Simulation summary

crystal & space group & system & method & remark & result \\
\hline
silyl-transfer reaction VOCl$_{3}$ + Si$_{2}$H$_{6}$ → VO(SiH$_{3}$)Cl$_{2}$ + SiH$_{3}$Cl in the gas phase & - & - & ωB97M-V//ωB97X-D3(BJ) & - & Eckart-barrier tunneling enhancement factor at the highest saddle point at 100 °C 1; Eckart-barrier tunneling enhancement factor at the highest saddle point at 200 °C 1; Eckart-barrier tunneling enhancement factor at the highest saddle point at 300 °C 1; Eckart-barrier tunneling enhancement factor at the highest saddle point at 400 °C 1 \\
diamond cubic Si & Fd$\bar{3}$m & pair made of substitutional Ge and C in an interstitial position, charge 0, Cs symmetry, local vibrational mode: the 2nd highest of 2, mainly a stretch of Si-C & r2SCAN & - & harmonic wavenumber ν̃ 942 cm⁻¹; harmonic mode frequency ω (64-site supercell, Brillouin zone sampled at one point) 938 cm⁻¹; harmonic vibrational wavenumber after ¹²C → ¹³C isotopic substitution of the defect's C 914 cm⁻¹; harmonic LVM frequency ω with one ³⁰Si instead of ²⁸Si at a distance of 1.73 Å from the defect C atom 935 cm⁻¹ \\
amorphous Si$_{3}$N$_{4}$ film surface with NH$_{2}$ and NH site densities of 4.3 and 4.3 nm⁻², respectively & - & reaction N-[C3H7Cl2Si]* + HfCp(NMe2)3 → N-Hf(C5H5)(NMe2)2* + [C3H7Cl2Si]NMe2 (HfCp(NMe2)3 = (cyclopentadienyl)tris(dimethylamido)hafnium) at a full inhibitor layer of trichloro(propyl)silane (bound by Si(nPr)Cl3 + H* → SiC3H7Cl2* + HCl; 2.6 per nm²), supercell area of 1.16 nm² & r2SCAN+rVV10 & not checked against measurements; from a constrained structure, not a true saddle; its edge-sharing tetrahedra may be unusually reactive; one patch of a glass that a learned potential made; the slab has a lower form & apparent barrier (transition state vs. separated reactants) 6.46 eV; E$_{a}$ from the adsorbed state 7.25 eV \\
chlorine occupying ruthenium sites at a Σ7 (321)/[$\bar{1}$11] symmetrical tilt boundary in RuAl with the CsCl structure & - & solute coverage 1.0 atoms/nm² & LAK + Landauer transport & the same calculation in r2SCAN missed its lab check on pure metals' clean boundaries; may not be converged & change in specific resistance relative to the clean grain boundary 0.16 fΩ m²; RA 1.34 fΩ m²; mean electron reflection probability 64.6 %; Landauer conductance per unit area 0.4834 ×10¹⁵ S/m² \\
Si-Si scission by OH⁻(aq) (Si model cluster: Si(SiH$_{3}$)(OH)F-SiH$_{3}$) & - & associative attack at 1 molar etchant, with 3 more water molecules included explicitly & PBE0-D3(BJ)/SMD//B3LYP-D4 & this method missed its lab check; the change with temperature is unreliable & common logarithm of the transition-state theory (TST) rate per bond per second in 1 molar etchant at 80 °C 6.2 \\
gas-phase ligand exchange Pt(MeCp)(CH3)3 + AlCl3 → Pt(MeCp)(CH3)2Cl + Al(CH3)Cl2 & - & - & transition-state theory with Eckart tunneling on ωB97M-V//ωB97X-D3(BJ) & not checked against measurements & log₁₀ of the rate coefficient in cm³ molecule⁻¹ s⁻¹ at 100 °C in the high-pressure limit -23.6; log₁₀ of the rate coefficient in cm³ molecule⁻¹ s⁻¹ at 200 °C in the high-pressure limit -22.0; log₁₀ of the rate coefficient in cm³ molecule⁻¹ s⁻¹ at 300 °C in the high-pressure limit -20.9; log₁₀ of the rate coefficient in cm³ molecule⁻¹ s⁻¹ at 400 °C in the high-pressure limit -20.1 \\
Cl-terminated Si$_{0.5}$Ge$_{0.5}$(100)-(2×1) (one Cl per dimer atom) & - & reaction Ge2H6 → GeH2(GeH3)* + H*, supercell area of 1.22 nm² & optB88-vdW//r2SCAN+rVV10 & r2SCAN+rVV10 missed its lab check on barriers; a lower, reacted state exists; one random arrangement of the alloy & E$_{a}$ from the adsorbed state 1.52 eV \\
amorphous InGaZnO_x (In/Ga/Zn molar ratio 4/2/3) & - & O atom (bonded to 4 In at 2.08 to 2.24 Å), no defects, quench #5 & LAK on r2SCAN geometries & such values missed their lab check; a learned potential made the glass & C_Q (e²qQ/h) of ¹⁷O 1.94 MHz \\
clean GaN(10$\bar{1}$0) surface & - & ordered monolayer of the thiol C8H18S (R-SH → RS* + H*, R = octyl, H* on a surface anion), coverage 3.04 molecules nm⁻², 1 per surface cell & BEEF-vdW on rev-vdW-DF2 geometries & this kind of calculation missed its lab check; such changes were mostly too negative & surface-dipole contribution to the work function change on coating (vacuum-level step, no band bending) -0.12 eV \\
reaction [TaO(OH)$_{3}$(H$_{2}$O)$_{2}$] + C$_{4}$H$_{6}$O$_{4}$ ⇌ [TaO(C$_{4}$H$_{5}$O$_{4}$)(OH)$_{2}$(H$_{2}$O)$_{2}$] + H$_{2}$O in aqueous solution & - & ligand, in any protonation state: succinate & ωB97M-V/SMD//B3LYP-D4 with 12 explicit outer waters & not checked against measurements, and ωB97M-V/SMD's mean absolute error on binding constants is 1.8 log units & decadic logarithm of K$_{eq}$ at 25 °C 1.9; ΔG°_rxn(25 °C) -11.0 kJ mol⁻¹ \\
Nb-substituted InGaZnO$_{4}$ (R3m, 25% of the In sublattice, 3.1×10²¹ cm⁻³) & - & crystal with Ga and Zn in separate layers, periodic array of neutral dopants, at the undoped r2SCAN lattice, site symmetry 3m, no spin-orbit coupling & r2SCAN & not checked against measurements; another form is close in energy, and other methods may prefer it; dopant states pin the Fermi level, so the carrier count is an estimate & valence-band shift ΔE$_{v}$ relative to the undoped crystal, aligned at the host cores 0.015 eV; remaining spectral weight at the top of the valence band 98 %; fraction of the valence band edge state on niobium 0.1 %; valence band edge spin splitting (minority minus majority) 0.004 eV; conduction-band shift ΔE$_{c}$ relative to the undoped crystal, aligned at the host cores 0.172 eV; unfolded weight at the conduction band edge E$_{c}$ 88 % \\
Al(CH3)2F adsorbed on Al-terminated Al3Ti(110) & - & - & rev-vdW-DF2 & this method missed its lab check; some starts fell apart, so it may be short-lived & E$_{ads}$ (negative if bound) -1.33 eV; formation energy referenced to solid Al and gas-phase CH$_{4}$, HF and H$_{2}$ -1.43 eV \\
NaTaO$_{3}$ (perovskite) & - & (001)-oriented film under -1% biaxial strain, Pnma phase, pseudocubic axes with a ≤ b, single domain, constant strain, T = 0 K & r2SCAN+rVV10 with PBEsol's Born charges and ε∞ & this method missed its lab check; the soft mode is very sensitive to the pseudopotentials & orientationally averaged static dielectric constant 119; static relative permittivity along the film normal 185; static relative permittivity along the a axis 86.7; b-axis static k value 86.7; static dielectric tensor component ε$_{cc}$ 185 \\
polar Pca2₁ phase of Hf$_{0.5}$Zr$_{0.5}$O$_{2}$ doped with N on 9.38% of anion sites and compensated by vacancies on 4.69% of O sites & - & unstressed, disorder represented by a single Hf$_{16}$Zr$_{16}$O$_{55}$N$_{6}$ quasirandom cell & r2SCAN+rVV10 & not checked against measurements; a more distorted form of the stress-free polar phase is lower & ε$_{∞}$ (mean) 5.16 \\
a-HfO$_{2}$ with an OH site density of 6.7 sites/nm² & - & reaction O-H* + Hf(MeCp)2Me(OMe) → O-Hf(MeCp)2(OMe)* + CH4 (Hf(MeCp)2Me(OMe) = methoxo(methyl)bis(methylcyclopentadienyl)hafnium) at a full inhibitor layer of acetic acid (bound by AcOH + OH* → C2H3O2* + H2O; 6.7 per nm²), less one molecule per cell,, surface cell area 1.19 nm², p = 10 Pa & transition-state theory on r2SCAN+rVV10 & not checked against measurements; a lower path may exist; a spectator ligand has slipped on or left its metal; a surface atom is drawn up, over an unknown barrier; an unconfirmed saddle; one patch of a glass that a learned potential made; with estimated vibrations & log10 of the pre-exponential factor for the reaction from the adsorbed state in s⁻¹ at 250 °C 10.1; lg(k/s⁻¹) for the reaction starting from the adsorbed state, 250 °C -5.6 \\
a-SiO$_{2}$ with an OH site density of 4.1 sites/nm² & - & RuO4 adsorbed on a full inhibitor layer of pivalic acid (bound by tBuCOOH + OH* → C5H9O2* + H2O; 2.8 per nm²), supercell area of 1.45 nm² & transition-state theory on HSE06-D3(BJ)//r2SCAN+rVV10 & not checked against measurements; one patch of a glass that a learned potential made; the slab has a lower form; with estimated vibrations & Arrhenius E$_{a}$ for molecular desorption at 250 °C 0.48 eV; log10 of the molecular desorption rate constant in s⁻¹ at 150 °C 9.7; log10 of the molecular desorption rate constant in s⁻¹ at 250 °C 10.8; log10 of the molecular desorption rate constant in s⁻¹ at 350 °C 11.5 \\
bond scission of adsorbed CH$_{3}$C(CH)CHC(C)CH$_{2}$ that gives CH$_{3}$C(C)CHC(C)CH$_{2}$* and H* on ruthenium (10$\bar{1}$5) & - & - & harmonic transition-state theory on rev-vdW-DF2 & this method missed its lab check on barriers & log10 of the forward rate constant in s⁻¹ at 200 °C 8.1; log10 of the forward rate constant in s⁻¹ at 300 °C 9.0; log10 of the forward rate constant in s⁻¹ at 400 °C 9.7; 300 °C reverse rate constant per site at unit coverages, log10(k/s⁻¹) -0.7 \\
low-density a-InGaZnO$_{4}$ (ρ = 5.24 g/cm³) & - & Zn atom (neighbours O at 1.91, 1.98 and 2.06 Å; nearest metal Ga at 2.83 Å; 2.35 Å from the defect) at an O vacancy holding one H (charge 0; as H on metal; the missing O was bonded to 2 In and 2 Zn; nearest metals In at 2.1 Å, Zn at 2.4 Å, In at 2.4 Å, Zn at 2.6 Å and Ga at 4.1 Å) & LAK on r2SCAN geometries & not checked against measurements; a learned potential made the glass; the isotropic part lacks core polarization; this form is never the stable one in HSE06 & contact hyperfine coupling to the Zn-67 nucleus 62.6 MHz; principal ⁶⁷Zn hyperfine coupling constant of smallest magnitude 54.5 MHz; intermediate-magnitude ⁶⁷Zn A-tensor principal component 58.7 MHz; largest-magnitude principal value of the ⁶⁷Zn hyperfine tensor 74.5 MHz \\
GaN (P63mc) with S on 1.39% of the N sites (6.1×10²⁰ cm⁻³) & - & periodic array of neutral dopants, at the undoped r2SCAN lattice, no spin-orbit coupling & TASK on r2SCAN geometries & the same calculation in HSE06 missed its lab check & calculated doping-induced band gap change between the host-like band edges 0.003 eV \\
gas-phase reaction ZrEt(NMe2)3 → ZrH(NMe2)3 + C2H4 & - & - & PBE0-D3(BJ) & not checked against measurements & enthalpy of activation at 298 K (one step) 136.7 kJ mol⁻¹; ΔS^‡ for one step at 298 K, 1 bar -16 J/(mol K) \\
gaseous NEtMe & - & name: ethylmethylaminyl radical & CCSD(T)//ωB97X-D3(BJ) & not checked against measurements; spin-contaminated & vertical IP 9.49 eV \\
Ta(CO)$_{3}$ on Si-terminated TaSi$_{2}$(10$\bar{1}$2) & - & - & r2SCAN+rVV10//rev-vdW-DF2 & the same calculation in rev-vdW-DF2 missed its lab check & formation energy referenced to solid Ta and gas-phase CH$_{4}$, H$_{2}$O and H$_{2}$ 4.83 eV \\
Al & Fm$\bar{3}$m & interstitial N-N pair, 108-atom host supercell & PBEsol on rescaled r2SCAN geometries & not checked against measurements; takes r2SCAN's k-mesh correction, which is too large for this functional; the interaction reaches far, so further shells and periodic images may matter & binding energy of the lowest-energy configuration found (positive = attractive) 0.316 eV \\
HfO$_{2}$(001) thin-film capacitor (monoclinic P21/c phase, Mo(110) electrodes, short-circuited) & - & 8 cation planes thick, clamped to the polar phase's lattice, twofold axis a along the polar phase's long axis, bcc Mo strained to fit the film, abrupt single-domain model & PBEsol with a finer k-mesh on r2SCAN+rVV10 geometries & the same calculation in HSE06 missed its lab check & mean electron SBH of the two contacts 1.09 eV; hole barrier height averaged over both interfaces 2.95 eV \\